DFT results

When RbNa2Sc3Se6 [#8] is calculated with PET-OMat-S (machine-learned potential), the E_form is -1.54 eV per atom. When Li2PbGeSe4 [#121] is calculated with WC, the E_form is -0.75 eV per atom. We ran r2SCAN+D3(BJ) on TiSnTe4 [P3m1] and found that its E_form is -0.45 eV per atom. We ran r2SCAN on Ta4SnC2As [P-6m2] and found that its E_form is -0.55 eV per atom. When BaAuSnGe2 [#107] is calculated with r2SCAN, the E_form is -0.49 eV per atom. We ran LDA on Ru2Pd4NiPtGe4 [#121] (remark: doubtful: it includes the strain energy of another functional's geometry) and found that its E_form is -0.28 eV per atom. When VCrPt4 [#47] is calculated with r2SCAN (remark: doubtful), the E_form is -0.44 eV per atom. We ran LDA on Ba3SrN4I2 [P1] and found that its E_form is -1.56 eV per atom. When HfTeS4 [#12] is calculated with r2SCAN+D3(BJ), the E_form is -0.94 eV per atom. We ran PBEsol on Zr2Ti2PbP [#107] and found that its E_form is -0.70 eV per atom. We ran PBEsol on Ag2GaBS4 [I-4] and found that its E_form is -0.42 eV per atom. When AlB2-type ScB2 [P6/mmm] is calculated with LDA (remark: doubtful: it includes the strain energy of another functional's geometry), the E_form is -0.91 eV per atom. Experiment gives it a formation enthalpy of -307 kJ/mol (AlB2 type, solution calorimetry). When Hf2Au3Ag [#99] is calculated with HSE06 (remark: doubtful: it includes the strain energy of another functional's geometry), the E_form is -0.43 eV per atom. When Mg2Y2HgAu3 [#107] is calculated with r2SCAN+SOC, the E_form is -0.71 eV per atom. We ran PBEsol on CaPtSn [#129] and found that its E_form is -0.77 eV per atom. We ran r2SCAN on LiMgIrSn [F-43m] and found that its E_form is -0.49 eV per atom.